DFT results

BiScO4 [Pca21]
functional: r2SCAN
modulus of rigidity: 60 GPa
elastic modulus (E): 158 GPa